Crystal; Space group; Case; Method; Result
monoclinic LaPtAu; C2/m; 197Au Mössbauer spectrum; r²SCAN; "quadrupole splitting (QS) at the Au site 1.15 mm/s; zz component of the Au electric-field-gradient tensor in its principal axis system 10.4 ×10²¹ V/m²; Au quadrupolar asymmetry parameter ηQ 0.46"
triclinic Li2AgOsCl8; P-1; -; r2SCAN+rVV10; "zz component of the Ag electric-field-gradient tensor in its principal axis system -5.87 ×10²¹ V/m²; Ag quadrupolar asymmetry parameter ηQ 0.52"